Calculated properties

breakdown of CH2NH2 already adsorbed on ruthenium (10-15) into CH2* and NH2* by harmonic transition-state theory on optB88-vdW//rev-vdW-DF2 (remark: the same calculation in rev-vdW-DF2 missed its lab check on barriers) -> log10 of the forward rate constant in s⁻¹ (200 °C) 3.0, log10 of the forward rate constant in s⁻¹ (300 °C) 4.9, log10 of the forward rate constant in s⁻¹ (400 °C) 6.2, log10 of the backward rate constant in s⁻¹ (300 °C, per site at unit coverages) -1.1